Task: estimate the r2SCAN result for ScZr2NiIr2Al3 (space group Amm2).
Answer: magnitude of C$_{Q}$(Zr) 26.0 MHz, max. NQR freq. (Zr) 7.34 MHz, EFG tensor eigenvalue V$_{zz}$ for Ni 3.32 ×10²¹ V/m², nickel electric field gradient (EFG) asymmetry parameter 0.21, magnitude of C$_{Q}$(Ni) 13.0 MHz and max. NQR freq. (Ni) 6.56 MHz

Q: What does r2SCAN+rVV10 give for C5H7ClNO4PZn (space group P21/c)?
A: The magnitude of C$_{Q}$(Zn) is 3.89 MHz, the max. NQR freq. (Zn) is 1.11 MHz, the EFG tensor eigenvalue V$_{zz}$ for P is 2.35 ×10²¹ V/m², the phosphorus electric field gradient (EFG) asymmetry parameter is 0.55, the EFG tensor eigenvalue V$_{zz}$ for Cl is 10.7 ×10²¹ V/m² and the chlorine electric field gradient (EFG) asymmetry parameter is 0.03.

Q: What does r2SCAN give for Mn$_{2}$CrSe$_{3}$S (space group Cm)?
A: The magnitude of C$_{Q}$(S) is 5.89 MHz and the max. NQR freq. (S) is 3.07 MHz.

Q: What does r2SCAN give for La$_{2}$ScPt$_{2}$ (space group P4/mbm)?
A: The magnitude of C$_{Q}$(Sc) is 14.6 MHz and the max. NQR freq. (Sc) is 3.14 MHz.

Q: What does r2SCAN give for HfTiSi2 (space group Pmn21)?
A: The magnitude of C$_{Q}$(Ti) is 6.74 MHz and the max. NQR freq. (Ti) is 1.44 MHz.

Task: estimate the r2SCAN+U result for K$_{3}$Ta$_{2}$MoO$_{9}$ (space group C2/m).
Answer: magnitude of C$_{Q}$(Mo) 0.272 MHz and max. NQR freq. (Mo) 0.077 MHz

Task: estimate the r2SCAN result for LaZnAl (space group Imma).
Answer: magnitude of C$_{Q}$(Zn) 4.52 MHz, max. NQR freq. (Zn) 1.22 MHz, EFG tensor eigenvalue V$_{zz}$ for Al 2.01 ×10²¹ V/m², aluminum electric field gradient (EFG) asymmetry parameter 0.21, magnitude of C$_{Q}$(Al) 7.13 MHz and max. NQR freq. (Al) 2.12 MHz

Task: estimate the r2SCAN result for Ca2Mg6In3 (space group P-62m).
Answer: magnitude of C$_{Q}$(In) 117 MHz and max. NQR freq. (In) 19.2 MHz